WMo5Al2 in P-4m2, (001) surface, ending in Mo2Al over W
functional: r²SCAN
workfunction: 4.67 eV

(10-1)-oriented Ba₃P₄O₁₃ surface in P-1, triclinic, outermost layer Ba, subsurface Ba and O
functional: r²SCAN
outward relaxation of surface Ba atoms relative to the slab center: -0.28 angstrom

Ca4Ru in Ibam
functional: r2SCAN+rVV10
layer exfoliation energy: 52.1 meV/Å²
energy of exfoliation: 244 meV/atom
monolayer density of states at the Fermi level: 0.91 per eV per atom
monolayer WF: 2.76 eV
monolayer thickness between outermost atomic centers: 4.26 angstrom

(010)-oriented Al₄BaS₇ surface in Pmn2₁, orthorhombic, outermost layer Ba (out of BaS₃), subsurface 3 S (out of BaS₃) and 2 Al, from the bulk band edges
functional: HSE
electron affinity (EA): 0.75 eV

IrS₂ in Pnma, orthorhombic, sulfur-site phosphorus, 4c (0.26, 0.25, 0.68)
functional: HSE
acceptor ionization energy (0/-1): 0.05 eV
(0/-1) acceptor level below the conduction band: 1.08 eV

(10-11)-oriented Al₄NiYGe₂ surface in R-3m, rhombohedral, outermost layer half a plane of Y, subsurface Al
functional: r²SCAN
surface formation energy: 1.42 J m-2

(101)-oriented zircon-type VYO₄ surface, outermost layer Y, subsurface 2 O, from the bulk band edges
functional: HSE
VBM depth below vacuum: 6.73 eV

C54 TiGe₂ in Fddd, orthorhombic, dilute Hf dopant
functional: r²SCAN
remark: it replaces Ti; with a chemical potential of -1.33 eV for the replaced atom
dissolution energy from the elemental solute: -1.30 eV

ZrS3 in P21/m, P on S's site, site 2e at 0.03 0.25 0.83
functional: r2SCAN+rVV10 with HSE06 band edges
(+3/+2) triple donor level above the valence band: 0.20 eV
(+3/+2) triple donor level below the conduction band: 1.79 eV
(+2/+1) double donor level above the valence band: 0.48 eV
(+2/+1) double donor level below the conduction band: 1.51 eV
(+1/0) donor level above the valence band: 1.00 eV
donor ionization energy (+1/0): 0.98 eV

Y5Ge2O12 in C2/m, Ge and Y on each other's sites, charge: 0
functional: r²SCAN
antisite pair formation energy (nearby sites): 2.62 eV

(100)-oriented PdCoTi₂ surface in P4/mmm, tetragonal, outermost layer 2 Ti, subsurface CoPd
functional: r²SCAN
workfunction: 3.72 eV

magnetite (Fe₃O₄) in Fd-3m, cubic
functional: r²SCAN
site-resolved magnetic moment (O): 0.07 μ_B

Föppl-structure Li₂O₂, hydrogen interstitial, chemical potentials set by the host's decomposition products
functional: r2SCAN with HSE06 band edges
E_f(q = +1, EF = E_VBM): 1.23 eV
E_f(q = 0, EF = E_VBM): 1.55 eV
E_f(q = -1, EF = E_VBM): 2.79 eV

AlSb0.109As0.891 in F-43m, random alloy
functional: r2SCAN+rVV10
mixing enthalpy: 11.7 meV/atom
regular-solution coefficient of the mixing energy: 0.241 eV per shared site
crystal density: 3.80 g/cm3
relative volume deviation from Vegard's law: -0.1 %

HgCdTe2 in P3m1, Te on Hg's site
functional: r2SCAN+rVV10 with HSE06 band edges
remark: further charges may be stable
(+2/+1) double donor level above the valence band: 0.03 eV
(+2/+1) double donor level below the conduction band: 0.58 eV
(+1/0) donor level above the valence band: 0.23 eV
donor ionization energy (+1/0): 0.39 eV

Sc₄C₃ in I-43d, cubic, scandium interstitial, growth conditions most conducive to defect formation
functional: r2SCAN with HSE06 band edges
remark: further charges may be stable
E_f(q = +3, EF = E_VBM): 5.31 eV
E_f(q = +2, EF = E_VBM): 5.50 eV
E_f(q = +1, EF = E_VBM): 5.91 eV
E_f(q = 0, EF = E_VBM): 6.81 eV

diamond cubic Si in Fd-3m, Ge on Si's site next to Te on Si's site
functional: HSE
total spin moment for q = +2: 0 μ_B
total spin moment for q = +1: 1 μ_B
total spin moment for q = 0: 0 μ_B

AgAl₀.₂₆₇Ga₀.₇₃₃O₂ in R-3m, rhombohedral, randomly mixed alloy
functional: r²SCAN
mixing enthalpy: 3.7 meV/atom
regular-solution coefficient of the mixing energy: 0.075 eV per shared site
crystal density: 7.03 g/cm3
relative volume deviation from Vegard's law: 0.0 %

(101)-oriented Pd₂TmSi₂ surface in I4/mmm, tetragonal, outermost layer half a plane of Tm, subsurface Pd
functional: r²SCAN
mean in-plane tensile surface stress: 0.6 N/m

SnP2O6F2 in P-3
functional: HSE
computed band gap energy Eg of the free-standing monolayer: 6.81 eV

C-type Lu₂Si₂O₇, lutetium interstitial
functional: r2SCAN with HSE06 band edges
remark: further charges may be stable
(+3/+2) triple donor level above the valence band: 4.25 eV
(+3/+2) triple donor level below the conduction band: 2.29 eV
(+2/+1) double donor level above the valence band: 5.11 eV
(+2/+1) double donor level below the conduction band: 1.43 eV

La2OSeF2 in R-3m, (10-14) surface, ending in F over La, from the bulk band edges
functional: HSE
electron affinity (EA): 1.83 eV

(110)-oriented stannite SnCoCu₂Se₄ surface, outermost layer CoSnSe₂, subsurface Se
functional: r²SCAN
workfunction: 5.19 eV

bixbyite Sc₂O₃, Vac_O migration, q=+2
functional: RPA+ on r2SCAN's orbitals
remark: not checked against measurements
energy barrier of the second-shortest elementary jump (2.74 Å): 1.29 eV